Simulation summary

formula	case	method	lowest Wiberg bond order from Ni to the ligand's phosphoryl O	highest Wiberg bond order from Ni to the ligand's phosphoryl O	minimum nickel–water Wiberg bond index	highest Wiberg bond index (WBI) between Ni and a coordinated water molecule
[Ni(H2PO4)2(H2O)4] (solvent: water)	octahedral, triplet, ligand bound by 2 phosphoryl O, protonated at phosphoryl O ×4; ligand, in any protonation state: phosphate	ωB97M-V/SMD//B3LYP-D4 with no outer waters	0.17	0.18	0.16	0.17